{"compound": "BiPtSr", "space_group": "F-43m", "method": "r2SCAN, from the optical spectrum", "plasma frequency ωp of the free electrons [eV]": 3.88}
{"compound": "KZn2O2", "space_group": "I4/mmm", "method": "r2SCAN, from the optical spectrum", "plasma frequency ωp of the free electrons [eV]": 3.16}
{"compound": "NbNa2N2", "space_group": "R-3m", "method": "r2SCAN+rVV10, from the optical spectrum", "plasma frequency ωp of the free electrons [eV]": 3.04}
{"compound": "VB4", "space_group": "Pnnm", "method": "r2SCAN, from the optical spectrum", "plasma frequency ωp of the free electrons [eV]": 5.24}
{"compound": "Ti3AlN2 MAX phase", "method": "r2SCAN, from the optical spectrum", "plasma frequency ωp of the free electrons [eV]": 2.72}
{"compound": "Ta2SnIn2O6", "space_group": "C2/m", "method": "r2SCAN+rVV10, from the optical spectrum", "plasma frequency ωp of the free electrons [eV]": 5.02}
{"compound": "Al5Ga", "space_group": "P6_3/mmc", "method": "r2SCAN, from the optical spectrum", "plasma frequency ωp of the free electrons [eV]": 10.23}
{"compound": "Li2Ca2N", "space_group": "R-3m", "method": "r2SCAN+rVV10, from the optical spectrum", "plasma frequency ωp of the free electrons [eV]": 3.81}
{"compound": "Ta3SeS8", "space_group": "P21/m", "method": "r2SCAN, from the optical spectrum", "plasma frequency ωp of the free electrons [eV]": 2.07}
{"compound": "Ca2InTeO6", "space_group": "P21/c", "method": "r2SCAN, from the optical spectrum", "plasma frequency ωp of the free electrons [eV]": 2.31}
{"compound": "YSc6Se8", "space_group": "P63mc", "method": "r2SCAN, from the optical spectrum", "plasma frequency ωp of the free electrons [eV]": 1.84}
{"compound": "In2Au3Tb", "space_group": "P6_3/mmc", "system": "wavelength: 633, thickness: 10", "method": "PBEsol, from the optical spectrum", "plasma frequency ωp of the free electrons [eV]": 4.42}
{"compound": "NiLa4Te4", "space_group": "P-43m", "method": "r2SCAN, from the optical spectrum", "plasma frequency ωp of the free electrons [eV]": 3.82}
{"compound": "Li4SiSb3", "space_group": "Im-3m", "method": "r2SCAN, from the optical spectrum", "plasma frequency ωp of the free electrons [eV]": 8.90}
{"compound": "Ti4ZnN5", "space_group": "I4/m", "method": "r2SCAN, from the optical spectrum", "plasma frequency ωp of the free electrons [eV]": 4.87}
{"compound": "Al2SmC2", "space_group": "P-3m1", "method": "r2SCAN, from the optical spectrum", "plasma frequency ωp of the free electrons [eV]": 4.90}